Computed values

- Sr0.5Ba0.5TiO3/PbTi0.5Sn0.5O3 heterojunction (substrate: SrTiO3(001)): a dielectric-dependent hybrid+SOC valence band step from PbTi0.5Sn0.5O3 to Sr0.5Ba0.5TiO3 -0.611 eV, calculated band gap Eg of Sr0.5Ba0.5TiO3 3.300 eV, calculated band gap Eg of PbTi0.5Sn0.5O3 3.077 eV
- aluminum nitride/Ga0.6875Al0.3125N heterojunction (substrate: GaN(0001)): HSE06+SOC (remark: this method failed a lab check: barrier for holes) valence band step from Ga0.6875Al0.3125N to AlN -0.276 eV
- β-Ga1.5Al0.5O3/β-Ga0.75Al1.25O3 heterojunction (substrate: β-Ga2O3(010)): a dielectric-dependent hybrid+SOC (remark: this method failed a lab check: barrier for holes) valence band step from β-Ga0.75Al1.25O3 to β-Ga1.5Al0.5O3 0.132 eV
- germanium/magnesium sulfide heterojunction (substrate: GaAs(110)): HSE06+SOC valence band step from MgS to Ge 3.316 eV, calculated band gap Eg of Ge 0.711 eV, calculated band gap Eg of MgS 4.532 eV
- BiSc0.5Al0.5O3/lanthanum gallate heterojunction (substrate: SrTiO3(001)): a dielectric-dependent hybrid+SOC valence band step from LaGaO3 to BiSc0.5Al0.5O3 1.199 eV, calculated band gap Eg of BiSc0.5Al0.5O3 3.156 eV, calculated band gap Eg of LaGaO3 5.777 eV
- Mg0.6875Cd0.3125S/germanium heterojunction (substrate: GaAs(110)): HSE06+SOC valence band step from Ge to Mg0.6875Cd0.3125S -2.693 eV, calculated band gap Eg of Mg0.6875Cd0.3125S 3.524 eV, calculated band gap Eg of Ge 0.711 eV
- calcium stannate/SrTi0.75Zr0.25O3 heterojunction (substrate: SrTi0.75Zr0.25O3(001)): a dielectric-dependent hybrid+SOC valence band step from SrTi0.75Zr0.25O3 to CaSnO3 -0.874 eV, calculated band gap Eg of CaSnO3 4.968 eV, calculated band gap Eg of SrTi0.75Zr0.25O3 3.673 eV
- bismuth indate/Sr0.5Ba0.5ZrO3 heterojunction (substrate: BiInO3(001)): a dielectric-dependent hybrid+SOC valence band step from Sr0.5Ba0.5ZrO3 to BiInO3 1.121 eV, calculated band gap Eg of BiInO3 3.432 eV, calculated band gap Eg of Sr0.5Ba0.5ZrO3 5.537 eV
- InSb/Cd0.625Mg0.375Te on Cd0.625Mg0.375Te(110): HSE06+SOC valence band step from Cd0.625Mg0.375Te to InSb 1.047 eV, calculated band gap Eg of InSb 0.097 eV, calculated band gap Eg of Cd0.625Mg0.375Te 1.856 eV
- BiScO3/YLuO3 on KTaO3(001): a dielectric-dependent hybrid+SOC valence band step from YLuO3 to BiScO3 0.396 eV, calculated band gap Eg of BiScO3 3.525 eV, calculated band gap Eg of YLuO3 6.344 eV
- lanthanum yttrium oxide/BaHf0.25Zr0.75O3 heterojunction (substrate: LaYO3(001)): a dielectric-dependent hybrid+SOC valence band step from BaHf0.25Zr0.75O3 to LaYO3 0.189 eV, calculated band gap Eg of LaYO3 6.857 eV, calculated band gap Eg of BaHf0.25Zr0.75O3 5.179 eV
- AlP/Zn0.8125Cd0.1875S on Zn0.8125Cd0.1875S(110): HSE06+SOC valence band step from Zn0.8125Cd0.1875S to AlP 0.642 eV, calculated band gap Eg of AlP 2.250 eV, calculated band gap Eg of Zn0.8125Cd0.1875S 3.035 eV
- KSb0.5Nb0.5O3/Bi0.5Y0.5ScO3 heterojunction (substrate: SrTiO3(001)): a dielectric-dependent hybrid+SOC valence band step from Bi0.5Y0.5ScO3 to KSb0.5Nb0.5O3 -1.460 eV, calculated band gap Eg of KSb0.5Nb0.5O3 4.954 eV, calculated band gap Eg of Bi0.5Y0.5ScO3 4.160 eV
- β-AlGa0.5In0.5O3/β-Ga1.25Al0.75O3 heterojunction (substrate: β-Ga1.25Al0.75O3(010)): a dielectric-dependent hybrid+SOC (remark: this method failed a lab check: barrier for holes) valence band step from β-Ga1.25Al0.75O3 to β-AlGa0.5In0.5O3 -0.111 eV
- β-AlGaO3/β-Ga0.5Al1.5O3 heterojunction (substrate: β-Ga0.5Al1.5O3(−201)): a dielectric-dependent hybrid+SOC (remark: this method failed a lab check: barrier for holes) valence band step from β-Ga0.5Al1.5O3 to β-AlGaO3 0.170 eV
- lanthanum scandate/Pb0.5Ba0.5TiO3 heterojunction (substrate: Pb0.5Ba0.5TiO3(001)): a dielectric-dependent hybrid+SOC valence band step from Pb0.5Ba0.5TiO3 to LaScO3 -0.783 eV, calculated band gap Eg of LaScO3 6.208 eV, calculated band gap Eg of Pb0.5Ba0.5TiO3 2.553 eV
- La0.5Bi0.5Al0.5Sc0.5O3/bismuth scandate heterojunction (substrate: BiScO3(001)): a dielectric-dependent hybrid+SOC valence band step from BiScO3 to La0.5Bi0.5Al0.5Sc0.5O3 -0.406 eV, calculated band gap Eg of La0.5Bi0.5Al0.5Sc0.5O3 3.984 eV, calculated band gap Eg of BiScO3 3.488 eV
- KNbO3/SrZr0.5Ge0.5O3 on SrZr0.5Ge0.5O3(001): a dielectric-dependent hybrid+SOC valence band step from SrZr0.5Ge0.5O3 to KNbO3 0.301 eV, calculated band gap Eg of KNbO3 2.935 eV, calculated band gap Eg of SrZr0.5Ge0.5O3 6.727 eV
- yttrium scandate/silver tantalate heterojunction (substrate: SrTiO3(001)): a dielectric-dependent hybrid+SOC valence band step from AgTaO3 to YScO3 -0.691 eV, calculated band gap Eg of YScO3 6.835 eV, calculated band gap Eg of AgTaO3 3.285 eV
- lanthanum lutetium oxide/strontium stannate heterojunction (substrate: PbSnO3(001)): a dielectric-dependent hybrid+SOC valence band step from SrSnO3 to LaLuO3 1.016 eV, calculated band gap Eg of LaLuO3 6.577 eV, calculated band gap Eg of SrSnO3 4.177 eV
- KNbO3/AgNbO3 on AgNbO3(001): a dielectric-dependent hybrid+SOC valence band step from AgNbO3 to KNbO3 -0.763 eV, calculated band gap Eg of KNbO3 2.962 eV, calculated band gap Eg of AgNbO3 2.263 eV
- gallium nitride/Ga0.875In0.125N heterojunction (substrate: ZnO(10−10)): HSE06+SOC (remark: this method failed a lab check: barrier for holes) valence band step from Ga0.875In0.125N to GaN -0.026 eV
- Zn0.25Mg0.75S0.1875Se0.8125/InP on InP(110): HSE06+SOC valence band step from InP to Zn0.25Mg0.75S0.1875Se0.8125 -1.171 eV, calculated band gap Eg of Zn0.25Mg0.75S0.1875Se0.8125 3.107 eV, calculated band gap Eg of InP 1.384 eV
- β-AlGaO3/β-In0.25Al0.75GaO3 heterojunction (substrate: β-AlGaO3(001)): a dielectric-dependent hybrid+SOC (remark: this method failed a lab check: barrier for holes) valence band step from β-In0.25Al0.75GaO3 to β-AlGaO3 -0.141 eV